compound, symmetry, method, density of states within about 0.4 eV of the Fermi energy [states/eV per atom], spin polarization ratio near the Fermi energy [%], maximum local spin moment [μ_B]
Co5Ru3Si2Ge2, Pmm2, PBE, 1.220, -8.69, 0.370